formula; system; method; remark; energy relative to the polar Pca21 phase [meV per formula unit]
HfO2:Cr (12.5 cat%) in the monoclinic P21/c phase with compensating V_O on 3.12% of sites; stress-free, one quasi-random Hf28Cr4O62 cell; r2SCAN; not checked against measurements; -66.2
monoclinic (P21/c) ZrO2 with Ba on 3.12% of the cation sites and Mo on 3.12% of the cation sites; stress-free, one quasi-random Zr30BaMoO64 cell; LDA; not checked against measurements; -29.1
Hf0.25Zr0.75O2:Mg (3.12 cat%) in the monoclinic P21/c phase with compensating V_O on 1.56% of sites; stress-free, one quasi-random Zr24Hf7MgO63 cell; r2SCAN+rVV10; not checked against measurements; -36.8
nonpolar orthorhombic Pbcn polymorph of ZrO2 at cation fractions of 6.25% Ba and 12.5% Ta; stress-free, one quasi-random Zr26Ta4Ba2O64 cell; HSE06 on r2SCAN+rVV10 geometries; not checked against measurements; -35.2
antipolar o-HfO2 (Pbca) containing 6.25% Al and 6.25% Gd on a cation basis plus compensating V_O on 3.12% of the O sublattice; stress-free, one quasi-random Hf28Al2Gd2O62 cell; HSE06 on r2SCAN+rVV10 geometries; "not checked against measurements; the polar phase is strongly distorted"; -3.6
Hf0.75Zr0.25O2:Ba (3.12 cat%) in the monoclinic P21/c phase with compensating V_O on 1.56% of sites; stress-free, one quasi-random Hf23Zr8BaO63 cell; HSE06 on r2SCAN+rVV10 geometries; not checked against measurements; -49.4
monoclinic (P21/c) Hf0.25Zr0.75O2 with Ga on 6.25% of the cation sites and compensating vacancies on 1.56% of the O sites; stress-free, one quasi-random Zr23Hf7Ga2O63 cell; r2SCAN; not checked against measurements; -47.8
(Sr, Mo) co-doped monoclinic ZrO2 (P21/c) with 6.25% Sr and 6.25% Mo on the cation sites; stress-free, one quasi-random Zr28Sr2Mo2O64 cell; r2SCAN; not checked against measurements; -27.5
m-Hf0.5Zr0.5O2 (space group P21/c) with substitutional Gd at 12.5% of cation sites and F at 6.25% of anion sites; stress-free, one quasi-random Hf14Zr14Gd4O60F4 cell; r2SCAN; not checked against measurements; -43.5
antipolar orthorhombic (Pbca) ZrO2 co-doped with 3.12 cat.% Ge and 3.12 cat.% Ti; stress-free, one quasi-random Zr30GeTiO64 cell; PBEsol; not checked against measurements; 0.9
antipolar orthorhombic (Pbca) HfO2 with Ca on 6.25% of the cation sites and Nb on 12.5% of the cation sites; stress-free, one quasi-random Hf26Nb4Ca2O64 cell; r2SCAN; not checked against measurements; -12.4
Ca-doped antipolar orthorhombic Pbca Hf0.75Zr0.25O2 with 3.12% Ca on the cation sites and 1.56% charge-compensating O vacancies on the O sites; stress-free, one quasi-random Hf23Zr8CaO63 cell; PBEsol; not checked against measurements; -15.1
HfO2 in the tetragonal P42/nmc phase with 3.12% magnesium and 3.12% molybdenum substitution on the cation sublattice; stress-free, one quasi-random Hf30MgMoO64 cell; LDA; the same calculation in r2SCAN+rVV10 missed its lab check; 47.8
nonpolar orthorhombic Pbcn polymorph of HfO2 at cation fractions of 3.12% Ca and 3.12% W; stress-free, one quasi-random Hf30CaWO64 cell; r2SCAN+rVV10; not checked against measurements; 54.9
antipolar orthorhombic (Pbca) HfO2 with Tm on 12.5% of the cation sites and compensating vacancies on 3.12% of the O sites; stress-free, one quasi-random Hf28Tm4O62 cell; HSE06 on r2SCAN+rVV10 geometries; not checked against measurements; -1.8
orthorhombic Pbca (antipolar) ZrO2 doped with Ca at a 3.12% cation-site fraction and O-deficient through 1.56% compensating and 3.12% uncompensated O-site vacancies; stress-free, one quasi-random Zr31CaO61 cell; HSE06 on r2SCAN+rVV10 geometries; not checked against measurements; -4.3
orthorhombic Pbca (antipolar) HfO2 doped with Ca at a 3.12% cation-site fraction and O-deficient through 1.56% compensating and 3.12% uncompensated O-site vacancies; stress-free, one quasi-random Hf31CaO61 cell; HSE06 on r2SCAN+rVV10 geometries; not checked against measurements; -9.0
antipolar orthorhombic (Pbca) ZrO2 with N on 1.56% of the anion sites and H on 1.56% of the anion sites; stress-free, Zr32O62NH cell; r2SCAN; not checked against measurements; -9.1
Hf0.5Zr0.5O2 in the tetragonal P42/nmc phase with 6.25% gallium and 6.25% phosphorus substitution on the cation sublattice; stress-free, one quasi-random Hf14Zr14Ga2P2O64 cell; r2SCAN; "the same calculation in r2SCAN+rVV10 missed its lab check; the tetragonal cell is distorted, and is tetragonal only on average"; -86.6
Hf0.25Zr0.75O2:Gd (6.25 cat%) in the monoclinic P21/c phase with compensating V_O on 1.56% of sites; stress-free, one quasi-random Zr23Hf7Gd2O63 cell; r2SCAN; not checked against measurements; -42.3
K-doped tetragonal (P42/nmc) ZrO2 with K on 6.25% of cation sites and compensating vacancies on 4.69% of O sites; stress-free, one quasi-random Zr30K2O61 cell; PBEsol; "the same calculation in r2SCAN+rVV10 missed its lab check; a more distorted form of the stress-free polar phase is lower; the tetragonal cell is distorted, and is tetragonal only on average; nearer to cubic than to tetragonal"; -59.7
antipolar orthorhombic (Pbca) HfO2 with La on 6.25% of the cation sites, compensating vacancies on 1.56% of the O sites and uncompensated vacancies on 3.12% of the O sites; stress-free, one quasi-random Hf30La2O61 cell; PBEsol; not checked against measurements; -13.5
Hf0.5Zr0.5O2 in the tetragonal P42/nmc phase with 6.25% silicon and 6.25% cerium substitution on the cation sublattice; stress-free, one quasi-random Hf14Zr14Si2Ce2O64 cell; HSE06 on r2SCAN+rVV10 geometries; "the same calculation in r2SCAN+rVV10 missed its lab check; the tetragonal cell is distorted, and is tetragonal only on average"; -69.1
tetragonal (P42/nmc) ZrO2 with Sc on 3.12% of the cation sites and H on 1.56% of the anion sites; stress-free, one quasi-random Zr31ScO63H cell; HSE06 on r2SCAN+rVV10 geometries; the same calculation in r2SCAN+rVV10 missed its lab check; 32.1